formula & space group & system & method & theoretical band-gap energy [eV] \\
\hline
GaInS2Se & No. 8 & (001) biaxial strain, ε = +0.75% & DD-RSH-CAM & 1.81 \\